crystal; space group; case; theory; remark; calculated VBM–CBM gap [eV]; experiment
Mo3 Ta2; C2/m; -; rev-vdW-DF2; -; 0.00; -
SnVF5; Immm; spins alternating (001) planes; HSE06; -; 2.62; -
Cs1 I3 In1; R-3; -; HSE06; -; 0.00; -
Ag1 La1 O1 Se1; P4/nmm; -; HSE06; -; 2.31; -
K2 O4 P1 Tl1; Imm2; +1.5% (001) biaxial strain; DD-RSH-CAM; -; 6.81; -
Al1 Ga4 In1 N6; Cmmm; under uniaxial strain of +1.6% in the [001] direction; PBEsol; doubtful: the gap is so narrow that the bands may be crossed or inverted; 0.10; -
Mg1 O5 V2; Cmcm; under uniaxial strain of +2.4% in the [001] direction; HSE06; -; 3.43; -
Cl2 F3 I1 Si1; Cmce; -; GW (G0W0 from PBEsol); -; 4.93; -
Eu1 Hg1 Pb1; P63mc; -; r²SCAN; -; 0.00; -
Ti2TaRu3; Cmmm; -; optB88-vdW; -; 0.00; -
Fe1 Mo1 O6 Pb2; Fm-3m; -; mBEEF; -; 0.00; -
Al4 Ga1 N2 P3; I-4m2; -; vdW-DF-cx; -; 0.00; -
La1 O4 Sr1 V1; Fmm2; -; HSE06; doubtful: the cells may be in different spin or electronic states, so their differences needn't come from the stated change; 0.86; -
Ba2 Bi2 Zn1; Ibam; under uniaxial strain of +2.4% in the [010] direction; r²SCAN; -; 0.44; -
Ruddlesden–Popper Sr3V2O7; -; under uniaxial strain of +3.6% in the [100] direction, other dimensions fixed; PBEsol; -; 0.00; -
As1 Mn2 P1 Pt10; I4/mmm; collinear AFM, moments changing sign from one (101) plane to the next; HISS; -; 0.00; -
TeAsBr; P3m1; -; HSE06+D3; -; 1.53; -
Mo1 Nb11; Immm; at the lattice parameters of V11Mo; HSE12s; doubtful: it relaxed to a cell whose proportions differ from the given one's by over 8%; 0.00; -
As6 Ga6 In1 Sb1; R3m; at 4 GPa; optB88-vdW; -; 0.00; -
In5AlAs4Sb2; Pmm2; -; M11; -; 4.35; -
Ge2 Ni3 Pt1; P3m1; -; WC; -; 0.00; -
GeSb2Te4 (GST124); -; sheet; r²SCAN; doubtful: the k-points may have missed a band edge, or a crossing of bands; 0.52; -
Sn3SeTe2; I4/mmm; -; MS-B86bl; -; 0.00; -
Co1 Fe8 Mn1 Pd2; I4mm; -; PBEsol+DMFT; -; 0.00; -
Pt5O8; F-43m; on the lattice of Ni5O8; HSE06; -; 0.18; -
Ac2 I2 Si1; P-3m1; +2% (0001) biaxial strain; r²SCANh; -; 1.04; -
NaSbO3 (sodium antimonate); Cmcm; under uniaxial strain of +2% in the [010] direction; LDA; -; 1.00; unstrained NaSbO3 (ilmenite, R-3): band gap 3.6 eV
Zr2MoSi2; P4/mbm; -; TPSS; -; 0.00; -
Ag1 Cu2 Ga1 Te4; I-42m; (001) in-plane biaxial strain of +2%, no out-of-plane cell relaxation; AM05; -; 0.00; -
Br5 Cs2 Hf1 I1; I4mm; -; sX-LDA; -; 3.30; -
Cd4 S3 Te3 Zn2; Cm; +1% (001) biaxial strain; HLE16; -; 1.25; -
Sr2Ta2O7 (strontium pyrotantalate); C2/m; at the lattice parameters of Sr2Bi2O7; GW (G0W0 from HSE06); -; 6.28; unstrained Sr2Ta2O7 (Cmcm): band gap 4.6 eV (powder)